Calculations on Mn$_{3}$Co$_{4}$Al [I4/mmm] with r²SCAN yield a real part of the dielectric function at 633 nm of 16 and an imaginary part of the dielectric function at 633 nm of 12. Calculations on LaIr$_{3}$Si$_{2}$ [Imma] with r²SCAN yield a real part of the dielectric function at 633 nm of 7.8 and an imaginary part of the dielectric function at 633 nm of 18. Calculations on ScTaRu2 [Pmma] with r²SCAN yield a real part of the dielectric function at 633 nm of 11 and an imaginary part of the dielectric function at 633 nm of 27. Calculations on Hf$_{2}$RhIn [P4/mmm] with r²SCAN yield a real part of the dielectric function at 633 nm of 4.0 and an imaginary part of the dielectric function at 633 nm of 21. Calculations on SrCo2Al9 [P6/mmm] with r²SCAN yield a real part of the dielectric function at 633 nm of 6.6 and an imaginary part of the dielectric function at 633 nm of 36. With r²SCAN, we obtain for HfTiC [C2/m] a real part of the dielectric function at 633 nm of -0.32 and an imaginary part of the dielectric function at 633 nm of 15. Calculations on La$_{5}$CuGa$_{4}$ [P4/mmm] with r²SCAN yield a real part of the dielectric function at 633 nm of -5.1 and an imaginary part of the dielectric function at 633 nm of 24. Calculations on EuIn$_{4}$ [C2/m] with r²SCAN yield a real part of the dielectric function at 633 nm of -4.3 and an imaginary part of the dielectric function at 633 nm of 32.